First-principles data

Ta3HfMn2Sb2 (Pm) | DFT (r2SCAN) (remark: doubtful: it includes the strain energy of another functional's geometry) | energy of mixing from Ta3Mn3Sb2 and Ta3Hf3Sb2 in the Pmm2 structure -37.42 meV/atom